According to LAK with a full core hole on r2SCAN geometries, an O atom (neighbours Ga at 1.86 Å (which has 5 O), Ga at 1.88 Å (4 O), Ga at 2.01 Å (4 O); 2.1 Å from the defect) at an O vacancy (charge +2; the missing O was bonded to 3 Ga; nearest metals Ga at 1.9 Å, Ga at 2.2 Å, Ga at 2.9 Å, Ga at 3.0 Å and Ga at 3.2 Å) in amorphous Ga2O3 (1 eV broadening, energy scale calibrated to ZnO's measured peak) (remark: such values missed their lab check; a learned potential made the glass; includes a lasting rearrangement of the glass) has an O K-edge XANES onset energy at σ = 0.25 Mb of 532.65 eV, an O K-edge XAS intensity-weighted average energy (IWAE, 528–548 eV) of 538.65 eV, a location of the 1st of 4 maxima in the O K-edge absorption cross-section of 533.7 eV, an absorption peak position E_peak at the O K edge (peak 2 of 4) of 538.0 eV, an energy of the 3rd of 4 peaks in the O K-edge XAS spectrum of 539.9 eV and an oxygen K-edge absorption peak energy (4th of 4 peaks) of 542.9 eV. According to r2SCAN+rVV10, a surface N atom (bonded to 3 H and Ga; donating an H bond to Br, donating an H bond to N; 0.1 Å above the adsorbate-free surface's top heavy atom) beside reacted HBr (split into Br (with no bond to the surface) and H (on N)) on GaN(10-10) with one NH2 adsorbed at each top-layer Ga site and one H at each top-layer N site (at a coverage of 1.01/nm²) (remark: other products may be lower) has a minimum bond distance r_min(N–H) of 1.02 Å, a longest N–H bond of 1.05 Å, a bonded N–Ga distance of 1.98 Å, a hydrogen-bond distance from the donated H to the N acceptor of 1.87 Å and a hydrogen-bond distance from the donated H to the Br acceptor of 2.24 Å. According to r2SCAN+rVV10, the reaction Br* + H* → HBr(g) (recombinative desorption) at two top atoms that face each other across a trough (Si-Br and Si-H) on otherwise H-covered Si(110) (1.25 nm² cell) (remark: not checked against measurements) has an E_rxn to fully separated products of 3.17 eV, a reaction energy with products still adsorbed of 2.86 eV and an energy of desorption of the gaseous product of 0.31 eV. According to r2SCAN meta-GGA, an O atom (bonded to 4 Zn; 3.89 Å from the defect) at interstitial H (charge -1; as H on metal; nearest metals Zn at 1.8 Å, Ga at 1.8 Å, Zn at 2.2 Å, Zn at 2.5 Å and Zn at 2.7 Å) in amorphous multicomponent oxide with In, Ga and Zn cations in a mole ratio of 1:1:4 (remark: such values missed their lab check; a learned potential made the glass; usually not the lowest form at this charge) has a NQCC C_Q for ¹⁷O of 2.54 MHz and a quadrupolar asymmetry parameter η_Q of 0.71. At the HSE06-D3(BJ)//r2SCAN+rVV10 with a ωB97M-V cluster correction level, the etch step (*Ge)GeHF2 + HF(g) + H2O(g) → *GeH + GeHF3(g) + H2O(g) (HF breaking the last Ge-Ge back bond, with H2O as the proton's relay) on Ge(111), with one H on each top Ge atom (1.25 nm² cell) (remark: r2SCAN+rVV10 missed its lab check on barriers; a lower path may exist) shows a forward barrier from the adsorbed state of 1.99 eV, an E(TS) − E(separated reactants) of 1.13 eV and a ΔE‡_rev (adsorbed products → TS) of 1.44 eV. According to r2SCAN on HSE06 geometries, vanadium on the silicon site in zinc blende SiGe (an ordered alloy, charge -1, spin 1, about Td symmetry, nucleus: Ge with 4 Si at 2.39 to 2.40 Å, 6.06 Å from the atom with the most spin, mean of 12 alike) (remark: the isotropic part lacks core polarization) has an a_iso(⁷³Ge) of 1.05 MHz and a uniaxial part (A∥ − A_iso)/2 of the Ge-73 hyperfine tensor of 0.11 MHz. At the RPBE//r2SCAN+rVV10 level, the etch step *Ta + *OH + HI(g) → *Ta-I + H2O(g) (HI turning OH into H2O) on amorphous Ta2O5 slab terminated with OH at an areal density of 4.7 nm⁻² (Ta site with six starting O neighbours at 1.86, 1.90, 1.93, 1.97, 2.16, 2.17 Å, cell area 1.27 nm²) (remark: not checked against measurements; a better way to the gas may need less; one patch of a glass that a learned potential made; the surface is metastable, as it has a lower form) shows a desorption energy E_des of the volatile product of -0.14 eV. At the RPBE on rescaled r2SCAN geometries level, one F atom captured by the Si monovacancy in WSi2 (space group I4/mmm, #139) (F neighboring 1 W and 4 Si, vacancy creation included, reference states: F2(g) for added F, elemental silicon for removed Si) (remark: not checked against measurements; vacancy energies converge slowly with the cell's size in this crystal) shows a solution energy E_sol excluding zero-point energy of 0.82 eV and a solution energy E_sol with r²SCAN ZPE of 0.83 eV. According to r2SCAN+rVV10, one Xe atom in amorphous SiBCN with 8% H (modelled as Si28B24N54C8H10) (at one cell's bottleneck, in a ring of 4 Si, 4 B, 2 C and 6 N atoms, centred 1.2 Å from the nearest atom of the undisturbed glass, closest contact Xe to H 2.65 Å) (remark: not checked against measurements; the glass is a bond-switching model; bonds of the glass change) has an activation energy for permeation, from the gas phase to the top of the easiest path through the glass of 3.34 eV, a diffusion barrier (highest point on the lowest-barrier path through the glass, relative to the lowest-energy site) of 3.89 eV and a ZPE correction to the permeation barrier of 0.02 eV. At the rev-vdW-DF2 level, a 4-layer stack of H-MoTe2 in AbA BcB AbA BaB stacking (sites lettered from the bottom, anions in capitals) (remark: not checked against measurements; sensitive to the choice of valence shells) shows a layer-layer binding energy per vdW interface of 23.21 meV/Å². At the r2SCAN+rVV10 level, HfO2 (polar orthorhombic Pca2₁) doped with La on 6.25% of the cation sublattice and charge-balanced by vacancies on 1.56% of O sites (uniform switching with polar-spacer interchange, (111) film, ε_biax = +2%, one quasirandom Hf30La2O63 cell) (remark: not checked against measurements; another path to the same state is lower) shows a switching barrier E_b of 62.6 meV per formula unit. At the r2SCAN on r2SCAN+rVV10 geometries level, reacted B2H6 (rearranged) on bare MgO(100) surface (at a coverage of 0.71/nm²) (remark: other products may be lower) shows a vacuum level (VL) shift due to the adsorbate, referenced to the adsorbate-free surface of 0.69 eV. According to rev-vdW-DF2, Zr_Ti in Ti5Si3(0001) (Si/Ti-terminated, site depth 5.1 Å) (remark: this method missed its lab check on pure metals) has a formation energy of substitutional Zr on the Ti site (referenced to the elemental solids) of -0.11 eV. According to r2SCAN+rVV10//rev-vdW-DF2, Si2H6* → 2 SiH3* over Cl-covered, Si-terminated NiSi2(111) at an Cl density of 9.5 nm⁻² (supercell area of 1.15 nm²) (remark: the same calculation in rev-vdW-DF2 missed its lab check on clean surfaces' barriers; the surface itself rearranges; the layer rearranges into a higher form than its reference, and a lower one may exist; no saddle, and the path may rise further) has an E_a along the proposed path (from the adsorbed reactant) of 3.85 eV, a proposed-path E_max relative to infinitely separated product adsorbates of 2.80 eV and a maximum energy along the proposed reaction path, relative to the gas-phase reactant of 3.60 eV. At the r2SCAN meta-GGA level, an In atom (bonded to 6 O; 2.54 Å from the defect) at an O vacancy holding two H (charge +2; as one H on metal and a hydroxyl; the missing O was bonded to 2 In and 2 Zn; nearest metals Zn at 1.9 Å, In at 2.4 Å, Zn at 2.7 Å, In at 2.7 Å and Zn at 3.1 Å) in amorphous In-Zn oxide (In:Zn = 1:2) (remark: not checked against measurements; a learned potential made the glass; without the cell's charged background, about 0.2 eV higher per unit of positive charge; with the core hole its sign may differ) shows an initial-state ΔBE(In 1s) vs. the In mean in the defect-free film of 0.00 eV and an In 1s BE shift (initial state only, same atom, defective minus pristine) of 0.03 eV. At the LC-ωPBE-D3(BJ)/SMD//B3LYP-D4 level, W–O bond cleavage in WO2(OH)-OWO2OH (a cluster model of WO3) by HF2⁻ in aqueous solution (1 further explicit water, etchant at 1 mol/L, an alternative to the lowest path found, direct path with no adduct) (remark: this method missed its lab check; the metal has fewer neighbors than in many solids, so may react far more easily than its film; the metal may hold too few waters; with so few waters the barrier may be far off; ωB97M-V's barriers on metals are below measured ones; forms with a further bridge, which can be much lower, were left out) shows a ΔG‡(25 °C, largest rise from reactants or any earlier minimum) of 12.4 kJ mol⁻¹. According to r2SCAN+rVV10//rev-vdW-DF2, the SiCl4* → SiCl3* + Cl* step on Si-terminated Mo3Si(110) at a CO precoverage of 3.0 nm⁻² (supercell area of 1.35 nm²) (remark: the same calculation in rev-vdW-DF2 missed its lab check on clean surfaces' barriers; DFT didn't follow the whole path; the clean surface's value is doubtful) has a TS energy shift, covered minus clean surface, gas-referenced of 0.05 eV. At the LC-ωPBE-D3(BJ)/SMD//B3LYP-D4 level, the aqueous cleavage of the Si-O bond of the silicon oxynitride cluster model Si(NH2)2(OH)-OSiH3 by HF2⁻ with NH4⁺ (3 additional explicit water molecules, 1 M preassociated etchant, associative pathway) (remark: this method missed its lab check; the change with temperature is unreliable; probably overstates the barrier, as another protonated group would leave first) shows a base-10 logarithm of the per-bond Eyring rate in s⁻¹ at 80 °C and a pre-associated etchant concentration of 1 mol L⁻¹ of -1.0. At the LC-ωPBE-D3(BJ)/SMD//B3LYP-D4 with no outer waters level, the aqueous conversion of [Sn(C6H4O7)(H2O)]²⁻ (distorted seesaw, singlet, ligand bound by 1 alcohol O and 2 carboxyl O) to [Sn(C6H5O7)(OH)]²⁻ (seesaw, singlet, ligand bound by 1 alcohol OH and 2 carboxyl O, protonated at coordinated alcohol O) (balanced by liquid water; ligand, in any protonation state: citrate) (remark: not checked against measurements) shows a standard Gibbs free energy change at 25 °C of 23.1 kJ mol⁻¹. According to HSE06 on r2SCAN geometries, a Ga atom (bonded to 4 O; 2.84 Å from the defect) at an O vacancy (charge +2; the missing O was bonded to 1 In and 2 Ga; nearest metals Ga at 2.1 Å, Ga at 2.4 Å, Ga at 2.8 Å, In at 3.2 Å and Ga at 3.4 Å) in amorphous indium gallium oxide with an atomic In:Ga ratio of 1:2 (remark: such values missed their lab check; a learned potential made the glass; includes a lasting rearrangement of the glass) has a ⁷¹Ga C_Q of 14.8 MHz. At the PBEsol ΔSCF on r2SCAN+rVV10 geometries level, an O atom (bonded to H and C, and to Al of the surface) of intact adsorbed acetic acid on Al2O3(1-102) (α phase, clean surface) (at a coverage of 0.82/nm²) (remark: at best metastable, as a reacted form is lower) shows an O 1s core ionization energy (relative to the vacuum level of the surface with no adsorbate, calibrated using one experimental peak) of 538.57 eV and an O 1s CLS relative to the substrate component of 2.44 eV. According to r2SCAN+rVV10, the etch step (*CH2)(*O)2SiF + H(g) → (*CH2)(*O)SiHF + *O• (H• breaking the Si-O back bond, from the Si side; CH2 in place of one of the site's O neighbours) on α-cristobalite SiO2(101) with 4.9 single silanols per nm² (1.63 nm² cell) (remark: not checked against measurements) has an adsorption energy ΔE_ads of the unreacted species (more negative = more strongly bound) of -0.09 eV, a reaction energy ΔE_r (product relative to isolated reactants) of 1.96 eV and an energy of reaction from isolated reactants to product at the most favorable site sampled of 1.89 eV. According to RPBE ΔSCF on r2SCAN+rVV10 geometries, a C atom (bonded to 3 H and N, and to Rh of the surface) of intact adsorbed Ta(NMe2)5 on bare Rh(111) (coverage 1.01 per nm²) (remark: not checked against measurements; at best metastable, as a reacted form is lower) has a C 1s binding energy plus the adsorbate-free surface's work function, minus the 1s binding energy of C bonded to 3 H and N in gas-phase Ta(NMe2)5 of -0.44 eV. At the LAK on r2SCAN geometries level, a Zn atom (bonded to 4 O; to 5 O without the defect; 2.26 Å from the defect) at interstitial H (charge +1; as a hydroxyl; nearest metals Zn at 2.3 Å, In at 2.6 Å, In at 2.7 Å, In at 2.8 Å and In at 3.0 Å) in amorphous indium zinc oxide with an atomic In:Zn ratio of 2:1 (remark: such values missed their lab check; a learned potential made the glass) shows a ⁶⁷Zn quadrupolar coupling constant C_Q of 30.8 MHz.